ωB97M-V without VV10//ωB97X-D3(BJ) run on gaseous Ir(OAc), name: (acetato)iridium (remark: not checked against measurements; a ground state's spin is unsure) finished: orientationally averaged static electronic polarizability = 10.5 Å3
LDA on rescaled PBEsol geometries run on TiN (Fm-3m), (553) surface, N-terminated (111) vicinal, no reconstruction, lowest-energy step termination at mid-range μ in PBEsol, lowest CN = 3 (N), N step excess of −0.67 atoms per period over bulk and terrace contributions (remark: not checked against measurements) finished: vacuum work function = 5.61 eV [experimental value: TiN (Fm-3m): work function = 4.6 eV]
r2SCAN+rVV10 run on unpassivated, adsorbate-free Si(001) surface, 2×1, reaction C2H4(g) → C2H4* (addition to dangling bonds; one C atom bonds to each site) at neighbouring atoms of two dimers in one row (bare Ge and bare Ge), lateral cell area of 2.36 nm² (remark: this method missed its lab check on barriers; a state with two lone dangling bonds may have a lower, spin-polarized form) finished: activation energy from the adsorbed state = 0.24 eV, transition state energy with respect to the isolated reactants = -0.47 eV, reverse barrier = 0.97 eV
RPBE//rev-vdW-DF2 run on Rh(CH2CHCH2)3* + H* → Rh(CH2CHCH2)2* + CH3CHCH2* on Si-terminated RhSi(011) (MnP-type, b < a < c) (remark: the saddle is only one stage's, and another may be higher; the barrier may be too low, as DFT didn't follow the whole path; DFT didn't follow the whole path) finished: E_act vs. separately adsorbed reactants = 0.91 eV
rev-vdW-DF2 run on CH3N(CH3)CH2CNCH3 adsorbate on CoSi2(111), Si-terminated finished: net Bader charge of the adsorbate = -1.34 e, Δφ on adsorption at 1.12 nm² per adsorbate = -1.44 eV, maximum harmonic vibrational wavenumber of the adsorbate = 3057 cm-1
DFT (r2SCAN) run on diamond cubic Si (Fd-3m), Ga on Si's site next to interstitial C, net spin 0 μB at charge +1 and 1 μB at charge 0, in a metastable form at charge 0 (remark: it has rearranged away from the named sites; this method missed its lab check) finished: (+/0) thermodynamic transition level above the valence band edge = 0.59 eV, (+/0) thermodynamic transition level below the conduction band edge = 0.18 eV
HSE06 on r2SCAN geometries run on amorphous mixed oxide of indium, gallium and zinc in the atomic proportions 1:4:1, O atom (bonded to 2 Ga and 1 Zn; 3.19 Å from the defect) at an O vacancy (charge 0; the missing O was bonded to 3 Ga; nearest metals Ga at 1.6 Å, Ga at 1.7 Å, Ga at 2.4 Å, Ga at 2.8 Å and Ga at 3.2 Å) (remark: such values missed their lab check; a learned potential made the glass) finished: ¹⁷O quadrupolar coupling constant C_Q = 3.58 MHz
hybrid DFT (HSE06) run on near-interface Si vacancy in Si4O5N2/Si(001), 8.9 Å into Si from interface 2, 4-fold Si-coordinated site (remark: one site in one model; this method missed its lab check) finished: A_iso(29Si) of the atom with the highest spin population, q = -1 = -314.9 MHz